an isolated pair of neutral Cu and Kr atoms, lowest electronic state found, the interaction energy over the bare nuclei's repulsion; scalar-relativistic r2SCAN (remark: not checked against measurements); interatomic screening function at 0.6 Å separation 0.0374; interatomic screening function at 0.7 Å separation 0.0252; interatomic screening function at 0.8 Å separation 0.0162; interatomic screening function at 0.9 Å separation 0.0107; interatomic screening function at 1 Å separation 0.00727; interatomic screening function at 1.1 Å separation 0.00503
isolated neutral Ar–Ca atom pair, lowest electronic state found, interaction energy divided by the bare nuclear Coulomb repulsion; scalar-relativistic r2SCAN (remark: not checked against measurements); interatomic screening function at 3 Å separation 0.000136; interatomic screening function at 3.25 Å separation 9.89e-05; interatomic screening function at 3.5 Å separation 6.99e-05; interatomic screening function at 3.75 Å separation 4.61e-05; interatomic screening function at 4 Å separation 2.75e-05